DFT results

tetragonal K$_2$PaUS$_6$ (space group P4/mmm) by r2SCAN+rVV10 → ΔE$_f$ -1.68 eV per atom
monoclinic Rb$_2$LiPa$_2$Se$_6$ (space group C2/m) by r2SCAN+rVV10 → ΔE$_f$ -1.58 eV per atom
LaPdTe (space group P-6m2) by r2SCAN+rVV10 → ΔE$_f$ -1.29 eV per atom
orthorhombic NiPd$_3$Te$_2$ (space group Ibam) by r2SCAN meta-GGA → ΔE$_f$ -0.22 eV per atom